Calculated properties

Within DFT (PBE), HfZr4O10 in I4/m (+1.5% biaxial strain in the (100) plane) (remark: without LO-TO splitting) is found to have a highest-frequency Γ mode without LO–TO splitting of 626 cm-1.